r²SCAN predicts that substitutionally Si-doped Zn2SnO4 (P4122) (25% of Sn sites, 3.1×10²¹ cm⁻³) (periodic dopants in charge state q = 0, undoped lattice parameters from r2SCAN, w/o SOC) (remark: not checked against measurements) has a number of free carriers per dopant in the host's bands of 0.00. r²SCAN gives SnO2 (P42/mnm) with Se on 1.04% of the O sites (5.7×10²⁰ cm⁻³) (periodic array of neutral dopants, at the undoped r2SCAN lattice, site symmetry m, no spin-orbit coupling) (remark: not checked against measurements; another form is close in energy, and other methods may prefer it) a number of free carriers per dopant in the host's bands of 0.00. r²SCAN predicts that substitutionally Hf-doped Zn2SnO4 (P4122) (12.5% of Zn sites, 3.1×10²¹ cm⁻³) (neutral impurity under periodic boundary conditions, site surrounded by 6 O, site-symmetry group 1, cell held at the undoped r2SCAN lattice, without spin-orbit coupling) (remark: not checked against measurements; another form is close in energy, and other methods may prefer it; one dopant per cell can't show mixed charge states) has a number of free carriers per dopant in the host's bands of 0.00. r²SCAN gives N-site-doped AlN (P63mc, [Te]/([Te]+[N]) = 2.78%, N_Te = 1.3×10²¹ cm⁻³) (periodic neutral doping, host r2SCAN lattice, single mirror plane at the site, without spin-orbit coupling) (remark: not checked against measurements; one dopant per cell can't show mixed charge states) a number of free carriers per dopant in the host's bands of 0.00. LAK on r2SCAN geometries gives Ga-site-doped GaN (P63mc, [Hg]/([Hg]+[Ga]) = 6.25%, N_Hg = 2.7×10²¹ cm⁻³) (periodic dopants in charge state q = 0, undoped lattice parameters from r2SCAN, w/o SOC) (remark: not checked against measurements; one dopant per cell can't show mixed charge states) a number of free carriers per dopant in the host's bands of 0.00. r2SCAN on r2SCAN+rVV10 geometries gives 2H-MoSe2 (P63/mmc) substitutionally doped with fluorine to 6.7×10²⁰ cm⁻³ (2.08% of the selenium sites) (no SOC, bulk layered, periodic neutral dopants at the undoped r2SCAN+rVV10 lattice constants, m site) (remark: not checked against measurements; another form is close in energy, and other methods may prefer it; one dopant per cell can't show mixed charge states) a number of free carriers per dopant in the host's bands of 0.00. TASK on r2SCAN geometries gives β-Ga2O3 (space group C2/m) doped with 1.6×10²¹ cm⁻³ Te (4.17% substitution on the Ga sublattice) (periodic neutral impurity centers of C_1h symmetry, 6 O in the first coordination shell, pristine r2SCAN lattice vectors, non-SOC calculation) (remark: not checked against measurements; another form is close in energy, and other methods may prefer it; one dopant per cell can't show mixed charge states) a number of free carriers per dopant in the host's bands of 0.00. r²SCAN gives diamond (space group Fd-3m) doped with 1.56 at.% substitutional tellurium on carbon sites (2.8×10²¹ atoms/cm³) (neutral dopants in a periodic supercell, lattice constants fixed at the undoped r2SCAN values, 3m site symmetry, without SOC) (remark: not checked against measurements; another form is close in energy, and other methods may prefer it; one dopant per cell can't show mixed charge states) a number of free carriers per dopant in the host's bands of 0.00. LAK on r2SCAN geometries predicts that In2O3 (Ia-3) with As on 3.12% of the In sites (9.5×10²⁰ cm⁻³) (periodic array of neutral dopants, site beside 6 O, at the undoped r2SCAN lattice, site symmetry 1, no spin-orbit coupling) (remark: not checked against measurements; another form is close in energy, and other methods may prefer it; one dopant per cell can't show mixed charge states) has a number of free carriers per dopant in the host's bands of 0.00. LAK on r2SCAN+rVV10 geometries predicts that 2H-MoTe2 (P63/mmc) substitutionally doped with rhenium to 2.6×10²⁰ cm⁻³ (2% of the molybdenum sites) (bulk vdW solid, neutral dopant array, undoped-host lattice parameters from r2SCAN+rVV10, site point group mm2, SOC off) (remark: not checked against measurements; another form is close in energy, and other methods may prefer it; one dopant per cell can't show mixed charge states) has a number of free carriers per dopant in the host's bands of 0.00. r²SCAN predicts that heavily doped InGaZnO4 (R3m) in which 1.4×10²¹ rhenium atoms per cm³ replace 11.1% of the gallium atoms (Ga and Zn on separate crystal planes, periodically arranged neutral dopants, cell fixed to the undoped r2SCAN one, site point group m, spin-orbit interaction omitted) (remark: not checked against measurements; another form is close in energy, and other methods may prefer it; one dopant per cell can't show mixed charge states) has a number of free carriers per dopant in the host's bands of 0.00. LAK on r2SCAN geometries gives β-Ga2O3 (space group C2/m) doped with 1.6×10²¹ cm⁻³ Pb (4.17% substitution on the Ga sublattice) (periodic neutral impurity centers of C_1h symmetry, 6 O in the first coordination shell, pristine r2SCAN lattice vectors, non-SOC calculation) (remark: not checked against measurements; another form is close in energy, and other methods may prefer it; one dopant per cell can't show mixed charge states) a number of free carriers per dopant in the host's bands of 0.00. LAK on r2SCAN geometries predicts that SnO2 (P42/mnm) heavily doped with Te to 1.1×10²¹ cm⁻³ (4.17% substitution of Sn) (periodic dopants in charge state q = 0, undoped lattice parameters from r2SCAN, w/o SOC) (remark: not checked against measurements; one dopant per cell can't show mixed charge states) has a number of free carriers per dopant in the host's bands of 0.00.